Calculated properties

| compound | space group | case | measured | theory | remark | result |
|---|---|---|---|---|---|---|
| trigonal CuZnO₂ | No. 156 | neutral Cu-on-Zn antisite (Cu_Zn), relative to the pure elements, supercell of 36 atoms | - | DFT-PBEsol | doubtful: it includes the strain energy of another functional's geometry | formation energy E_f 2.1 eV |
| monoclinic Ge₂SiN₄(010) surface | No. 11 | 4.5 Å slab | - | DFT-PBEsol | - | surface formation energy 2.5 J/m2 |
| cubic Ti₂MoAl(110) surface | No. 225 | 4.4 Å slab | - | DFT-PBE | - | E_vac − E_F 4.2 eV |
| tetragonal silver iodide | No. 119 | neutral Li in an interstitial position (Liᵢ), +3% biaxial strain in the (001) plane, 32-atom supercell | undoped AgI (cubic): band gap = 2.8 eV | DFT-r2SCAN | doubtful: the moment doesn't fit the electron count, so bands are partly filled on this k-mesh | calculated largest E_g near the Fermi energy 1.417 eV; calculated HOMO-LUMO energy gap ΔE_HL 0.000 eV |